compound	space group	case	method	remark	result
HgGaSbTe	No. 160	-	DFT-HSE06	-	theoretical largest energy gap near the Fermi level 0.290 eV; theoretical gap between the highest occupied and lowest unoccupied levels 0.290 eV
Fe6CoPt intermetallic	No. 47	Co-site Ru, 1 in 4	WC	-	DOS within ~0.4 eV of E_F 0.832 states/eV per atom; spin polarisation of the electronic states near the Fermi level -32.43 %; net spin magnetic moment per cell 72.25 Bohr magnetons; maximum spin magnetic moment on a single atom 2.799 Bohr magnetons
CaLa2In9 intermetallic	No. 123	neutral vacant In site (site 3 of 4), 24-atom cell, from the pure elements	DFT-HSE06	doubtful: it includes the strain energy of another functional's geometry	formation energy E_f 1.20 eV
MgCu2In2S5	Cm	(010) surface, 3.9 Å film	HLE16	-	VBM depth below vacuum 6.69 eV